First-principles data

Crystal  Space group  System  Method  Remark  Critical defect density nc for a 10% loss of lattice thermal conductivity (LTC) at room temperature [per cm³]  Critical defect density nc for a 50% loss of lattice thermal conductivity (LTC) at room temperature [per cm³]
3C-SiC  F-43m  Be-on-Si substitution, -1 charge state with 1 unpaired e⁻, excluding scattering by free carriers  PBEsol (partly with r2SCAN force constants) + T-matrix and Boltzmann transport  the same calculation in r2SCAN missed its lab check on dopants that give free carriers; the defect's scattering is probably a little low; leaves out scattering by the defect's spin or reorientation; may not be converged in the phonon mesh; from a small supercell, whose images affect the defect strongly; sensitive to a small gap between the defect's levels  1.1e+19  1.5e+20